Simulation summary

## In3Al3Sb2As4 [P3m1]
DFT (r2SCAN) results
formation energy: -0.38 eV per atom

## Y2Nb3VGe4 [C222]
DFT (PBEsol) results
formation energy: -0.64 eV per atom

## ordered Si0.5Sn0.5 [P4_122]
hybrid DFT (HSE06) results
formation energy: 0.16 eV per atom

## ordered WSe1.25Te0.75 [P3m1]
vdW-DF2 results
remark: doubtful: it includes the strain energy of another functional's geometry
formation energy: 0.00 eV per atom

## Cd3Zn4S5Se2 [R3m]
DFT (PBEsol) results
formation energy: -0.65 eV per atom

## AgZnAlSe3 [Cm], Cm order with 57% unlike pairs
hybrid DFT (HSE06) results
formation energy: -0.77 eV per atom

## Pt4NiAg [P4/mmm], ferromagnetic
DFT (PBEsol) results
formation energy: -0.02 eV per atom

## ordered ZrW0.5Mo0.5Cr [C2/m]
OFR2 results
formation energy: -0.04 eV per atom

## BaPt3Cu2 [P6/mmm]
MACE-MPA-0 (machine-learned potential) results
formation energy: -0.48 eV per atom

## LuVN2 [P6_3/mmc]
DFT (r2SCAN) results
formation energy: -1.53 eV per atom

## Na2HCl [P4/mmm]
hybrid DFT (HSE06) results
formation energy: -1.00 eV per atom

## ordered Ba0.5Ca1.5Pd3Cu [R3m]
DFT (PBEsol) results
formation energy: -0.55 eV per atom